| Formula | Case | Theory | Remark | Quadrupole coupling C_Q of ⁶⁷Zn [MHz] |
|---|---|---|---|---|
| low-density non-crystalline InGaZnO4 (mass density 4.75 g/cm³) | Zn atom (bonded to 3 O at 1.86 to 1.90 Å), defect-free quenched configuration #2 | HSE06 on r2SCAN geometries | such values missed their lab check; a learned potential made the glass | 53.4 |
| amorphous indium gallium zinc oxide with an atomic ratio of In:Ga:Zn = 1:1:2 | Zn atom (bonded to 5 O at 2.01 to 2.40 Å), defect-free quenched configuration #2 | HSE06 on r2SCAN geometries | such values missed their lab check; a learned potential made the glass | 7.1 |